{"formula": "(11-20)-oriented rhombohedral ordered Zr₀.₅Ti₀.₅C surface", "sg": "#166", "case": "d_slab = 4.8 Å", "xc": "r2SCAN meta-GGA", "remark": "doubtful: it includes the strain energy of another functional's geometry", "specific surface energy [J m-2]": 3.59}
{"formula": "(001)-oriented orthorhombic cobalt monophosphide surface", "sg": "#62", "case": "d_slab = 10.9 Å", "xc": "DFT (PBE)", "remark": "doubtful: it includes the strain energy of another functional's geometry", "specific surface energy [J m-2]": 1.73}
{"formula": "(100)-oriented tetragonal ordered Zr₀.₅Ti₀.₅O₂ surface", "sg": "#119", "case": "d_slab = 5.9 Å", "xc": "PET-MAD-S 1.6+D3(BJ) (machine-learned potential)", "specific surface energy [J m-2]": 1.08}
{"formula": "VNbC2", "sg": "R-3m", "case": "(10-10) surface, 5.3 Å film", "xc": "DFT (PBE)", "specific surface energy [J m-2]": 3.10}
{"formula": "(100)-oriented orthorhombic Ga3 P1 Sb2 surface", "sg": "#44", "case": "d_slab = 8.3 Å", "xc": "PET-OMat-S+D3(BJ) (machine-learned potential)", "specific surface energy [J m-2]": 0.71}
{"formula": "(110)-oriented pyrite-type zinc diselenide surface", "case": "d_slab = 6.6 Å", "xc": "DFT (PBE)", "remark": "doubtful: it includes the strain energy of another functional's geometry", "specific surface energy [J m-2]": 0.31}
{"formula": "(001)-oriented monoclinic Co2 Fe2 Ni1 surface", "sg": "#12", "case": "d_slab = 5.5 Å", "xc": "MEAM (force field)", "specific surface energy [J m-2]": 2.28}
{"formula": "(001)-oriented FeB-type titanium monosilicide surface", "case": "d_slab = 5.0 Å", "xc": "DFT (PBEsol)", "specific surface energy [J m-2]": 2.64}
{"formula": "(100)-oriented orthorhombic Mo1 Si6 V1 W1 surface", "sg": "#42", "case": "d_slab = 9.0 Å", "xc": "DFT (PBEsol)", "specific surface energy [J m-2]": 2.43}
{"formula": "(11-20)-oriented rhombohedral Bi1 Li2 Nb1 O6 surface", "sg": "#148", "case": "d_slab = 10.4 Å", "xc": "r2SCAN meta-GGA", "specific surface energy [J m-2]": 1.09}
{"formula": "(11-20)-oriented trigonal Al1 As1 Ga1 N1 surface", "sg": "#156", "case": "d_slab = 5.3 Å", "xc": "DFT (PBEsol)", "specific surface energy [J m-2]": 0.46}
{"formula": "TaMoCN", "sg": "P3m1", "case": "(11-20) surface, 8.8 Å film", "xc": "PET-OMat-S (machine-learned potential)", "specific surface energy [J m-2]": 2.13}